First-principles data

| Crystal | Symmetry | System | Theory | Remark | Result |
|---|---|---|---|---|---|
| TiNi2Si3 | I4/mmm | Zn substituting for Ni (5-fold site), 1 in 16 | r2SCAN | - | ΔE_sub 2.8 eV |
| Bi₅SbSe₃Te₆ | - | neutral Te vacancy (V_Te) (site 5 of 6) in a sheet, simulation box of 30 atoms | HSE06 | - | calculated largest spacing between adjacent energy levels near the Fermi level 0.428 eV; calculated energy gap between occupied and unoccupied states 0.428 eV |
| ordered K₀.₄Li₀.₆Br | C2/m | - | HSE06 | - | average volume per atom 28 Å^3/atom |
| Mn2IrRh2PtAl2 | P-4m2 | - | r2SCAN | - | average DOS within approximately ±0.4 eV of the Fermi level 0.220 states/eV per atom; spin polarization near the Fermi level 53.82 %; largest on-site spin moment 3.847 Bohr magnetons |
| CsRbAuCl(112̄0) | R3m | 7.2 Å thick layer | r2SCAN | - | ionization energy 4.6 eV |
| ordered W₀.₆Mo₀.₄(0001) | R3̄m | 13.6 Å thick layer | EAM (force field) | - | surface energy σ 3.3 J/m2 |
| Sc₆WO₁₂ | R3̄ | - | HSE06 | - | calculated largest spacing between adjacent energy levels near the Fermi level 4.602 eV; calculated energy gap between occupied and unoccupied states 4.602 eV |
| theta-Al2Cu | I4/mcm | Na substituting for Al, 3.12% Na | MS-PBEl | doubtful | average DOS within approximately ±0.4 eV of the Fermi level 0.353 states/eV per atom |
| Ta₄W₃Ir | Pmmm | Hf incorporated on the Ta sublattice (Hf_Ta) (next to 8 W), 12.5% Hf doping | HSE12s | - | average DOS within approximately ±0.4 eV of the Fermi level 0.451 states/eV per atom |
| HfTaS₂Se₂ | - | atomically thin sheet | HISS | - | calculated largest spacing between adjacent energy levels near the Fermi level 0.446 eV |
| Hf₅Ti₂C₃N₄ | R3m | Ge incorporated on the C sublattice (Ge_C) (next to 3 Hf and 3 Ti), 16.7% Ge doping | r2SCAN+SOC | doubtful: the average over energy may be far from the value at the Fermi level itself, and can even change the other way | average DOS within approximately ±0.4 eV of the Fermi level 0.304 states/eV per atom |
| Mg₁₄YSn | P6̄m2 | neutral Mg vacancy (V_Mg) (next to 12 Mg), simulation box of 32 atoms | PBEsol | - | average DOS within approximately ±0.4 eV of the Fermi level 0.548 states/eV per atom |